{"formula": "wolframite-type scandium tantalate", "case": "Zn substitutional on Sc (Zn_Sc), 1/4 substitution", "xc": "r2SCAN", "unit-cell edge length a [angstrom]": 4.786, "b [angstrom]": 5.699, "lattice constant c [angstrom]": 5.091, "mean dopant–neighbour distance over the 6 closest atoms [angstrom]": 2.101, "volumetric strain based on volume per atom [%]": -0.631}
{"formula": "(001)-oriented monoclinic NbCuTe₂ surface", "sg": "P2₁/m, no. 11", "case": "slab thickness = 20.6 Å", "xc": "HSE06", "DOS within ~0.2 eV of EF [states/eV per atom]": 0.215}